Calculated properties

- La₉In₄ in I4/m: r2SCAN plasma energy 1.70 eV, RMS Fermi velocity 1.89 ×10⁵ m/s, ρλ 34.9 ×10⁻¹⁶ Ω m², minimum plasma energy ħω_p 1.59 eV, plasma frequency along the direction where it is highest 1.75 eV, ρλ product along the best axis 33.5 ×10⁻¹⁶ Ω m²
- Y₂Pd₃PtGe₄ in P4̄m2: r2SCAN density 8.90 g/cm³